Calculated properties

We ran r²SCAN on the nitrogen-decorated oxygen vacancy close to the a-Al2O3/bixbyite-In2O3(001) interface (0.1 Å into the amorphous Al2O3 from interface 1) (remark: one site in one model; a metastable level in HSE06; the same calculation in HSE06 missed its lab check) and found that its charge-transition level (0/-1) above the valence band edge of bixbyite In2O3 is 1.17 eV.